Formula	Symmetry	Case	Functional	Remark	Result
NaIrF6	R-3	-	r²SCAN	doubtful: the cells may be in different spin or electronic states, so their differences needn't come from the stated change	shortest F nearest-neighbour distance 1.889 Å; maximum first-shell bond length around fluorine 1.889 Å
PdPtF6	R-3	uniaxial [0001] strain of +1%	r²SCAN	doubtful	shortest F nearest-neighbour distance 1.971 Å
RbBe2F5	C2	-	r²SCAN	-	shortest F nearest-neighbour distance 1.489 Å; maximum first-shell bond length around fluorine 1.577 Å